ordered W₀.₇₅Mo₀.₂₅Se₂ (Pmm2)
functional: HSE06@PBE
theoretical smallest valence-to-conduction band gap at the same k-point: 1.479 eV